DFT results

With PBEsol, we obtain for YPt₂InP [P4/nmm] a formation energy of -0.78 eV per atom.
Calculations on ordered Si₀.₅Sn₀.₅ [Pm-3m] with PBE yield a formation energy of 0.48 eV per atom.
With PET-OMat-S (machine-learned potential), we obtain for RuPbS₄ [Cmmm] a formation energy of 0.03 eV per atom.
Calculations on CdCr2SiO6 [P-3m1] with PBEsol yield a formation energy of -1.63 eV per atom.
Calculations on Sn₅Si₇ [P3m1] with optB88-vdW (remark: doubtful: it includes the strain energy of another functional's geometry) yield a formation energy of 0.19 eV per atom.
With MS2, we obtain for BiVO₄ [Cmmm] (remark: doubtful: it includes the strain energy of another functional's geometry) a formation energy of -1.76 eV per atom.
With PBEsol, we obtain for CoPt₃Si₄ [Pm] a formation energy of -0.73 eV per atom.
Calculations on ordered Hf₀.₅Zr₀.₅Se₂ [P-4m2] with r²SCAN yield a formation energy of -1.25 eV per atom.
With PBE, we obtain for SrZrO₃ [P4mm] a formation energy of -3.26 eV per atom. Measurements on SrZrO3 (Pnma) find a formation enthalpy of -422.6 kcal/mol (298 K).
Calculations on HfWO₅ [I4mm] with TPSS (remark: doubtful: it includes the strain energy of another functional's geometry) yield a formation energy of -2.55 eV per atom.
With LDA, we obtain for SnGeSSe [P3m1] a formation energy of -0.28 eV per atom.
Calculations on Pb2GeSe3 [P3m1] with PBE (remark: doubtful: it includes the strain energy of another functional's geometry) yield a formation energy of -0.41 eV per atom.
With PBEsol, we obtain for Cu₂ZrSiO₆ [R3] a formation energy of -1.95 eV per atom.
Calculations on Zr₃Ta₃Mo₂Si₄ [Amm2] with PBEsol yield a formation energy of -0.58 eV per atom.
With PBE, we obtain for Mg₂ZrSnO₆ [P4/mmm] a formation energy of -2.00 eV per atom.
With PBE, we obtain for TaMo [Cmmm] a formation energy of -0.09 eV per atom.
Calculations on Ga₃Al₂As₂Sb₃ [R3m] with rSCAN (remark: doubtful: it includes the strain energy of another functional's geometry) yield a formation energy of -0.35 eV per atom.
With WC, we obtain for ordered Sn₀.₂₅Si₀.₂₅Ge₀.₅ [P3m1] (remark: doubtful: it includes the strain energy of another functional's geometry) a formation energy of 0.08 eV per atom.
With PBE, we obtain for Ta₃NbN₄O₄ [Cm] (remark: doubtful: it includes the strain energy of another functional's geometry) a formation energy of -1.87 eV per atom.
With r²SCAN, we obtain for Ga₄AsPSb₂ [Pm] (remark: doubtful: it includes the strain energy of another functional's geometry) a formation energy of -0.32 eV per atom.
Calculations on FeMn₂Sn₂ [Pnma] with PBE yield a formation energy of 0.05 eV per atom.
With r²SCAN, we obtain for ordered AlP₀.₅Sb₀.₅ [P3m1] (remark: doubtful: it includes the strain energy of another functional's geometry) a formation energy of -0.42 eV per atom.
With PBEsol, we obtain for Ni₂CuSn [P3m1] (remark: doubtful: it includes the strain energy of another functional's geometry) a formation energy of -0.14 eV per atom.
Calculations on LaInPb [I4₁md] with PBE yield a formation energy of -0.35 eV per atom.
Calculations on ordered Sc₀.₇₅Ga₀.₂₅N [Pm] with revPBE (remark: doubtful: it includes the strain energy of another functional's geometry) yield a formation energy of -1.25 eV per atom.
Calculations on ordered AlAs₀.₅Sb₀.₅ [Pmm2] with SevenNet-0+D3(BJ) (machine-learned potential) yield a formation energy of -0.25 eV per atom.
With SevenNet-l3i5 (machine-learned potential), we obtain for ordered Ge₀.₅Sn₀.₅O [P4mm] (remark: doubtful: it includes the strain energy of another functional's geometry) a formation energy of -1.13 eV per atom.
Calculations on a two-dimensional (2D) nanosheet of HfPtSe₂Te₂ with r²SCAN yield a formation energy of -0.80 eV per atom.
With PET-OMat-S (machine-learned potential), we obtain for Sc3TlC [Pm-3m] a formation energy of -0.65 eV per atom.
With LDA, we obtain for CsAgPb₂I₆ [P4/mmm] (remark: doubtful: it includes the strain energy of another functional's geometry) a formation energy of -0.69 eV per atom.
Calculations on Pt4B3 [C2/c] with LDA yield a formation energy of -0.07 eV per atom.
Calculations on CdZn₃S₂Te₂ [Amm2] (Ima2 order) with PBE+D3(BJ) yield a formation energy of -0.56 eV per atom.